formula; space group; case; theory; net magnetization [μ_B/atom]; experiment
L12 PtNi3; Pm-3m, no. 221; -; r2SCAN+rVV10; 0.68; saturation moment per atom 0.415 μB (Cu3Au type, 0 K, ordered state)
Fe5Co2PtNi2; P4mm; -; rSCAN; 2.06; -
Sr3NbRu2O9 (strontium niobium ruthenium oxide); Cmmm, no. 65; -; revPBE; 0.20; -
intermetallic Co3Pt2Cu3; P4mm, no. 99; ε_biax = -3% in the (001) plane, all other strains zero; GGA-PBEsol; 0.68; -
SrCo2As2 (strontium cobalt arsenide); I4/mmm, no. 139; -; r²SCAN; 0.29; -
intermetallic Gd2AuSn4; P-4m2, no. 115; lattice parameters set to Gd2AuBi4 values; PW91; 2.03; -
Cs2NaCoF6 (cesium sodium cobalt fluoride); Fm-3m, no. 225; ε_[111] = -1%, uniaxial; GGA-PBE; 0.40; -
CuZn5O6 (copper zinc oxide); P3m1, no. 156; -; WC; 0.00; -